Computed values

GGA-PBEsol gives delta′-Ti$_{2}$N (-3% biaxial strain in the (100) plane, other dimensions held) (remark: without LO-TO splitting) a top zone-centre optical mode of 733 cm⁻¹. HSE predicts that Zn$_{4}$LaCd intermetallic [P4/mmm] (remark: without LO-TO splitting) has a top zone-centre optical mode of 143 cm⁻¹. r2SCAN+rVV10 predicts that hexagonal Ni$_{3}$Sn (-0.8% biaxial strain in the (10-10) plane) has a DOS within ~0.2 eV of E$_{F}$ of 0.549 states/eV per atom, a strain-induced change in total energy of 1.771 meV per atom and an average in-plane stress (tensile positive) of -2.859 GPa. r²SCAN predicts that Cd5S2Se3 [R3m] has a heat of formation of -0.78 eV atom⁻¹. r²SCAN predicts that NaO$_{2}$Cl [C2/c] (remark: without LO-TO splitting) has a top zone-centre optical mode of 842 cm⁻¹. B1WC gives PbZnSe$_{2}$ (lead zinc selenide) [R3m] a calculated energy band gap of 1.35 eV. GGA-PBEsol gives HfVSi2O7 [C2] (at 1.5 GPa) a min. optical phonon freq. at Γ (imag. as negative) of 121.2 cm⁻¹. HSE gives CaY$_{2}$Pt$_{2}$Au intermetallic [I4mm] a DOS within ~0.4 eV of E$_{F}$ of 0.483 states/eV per atom.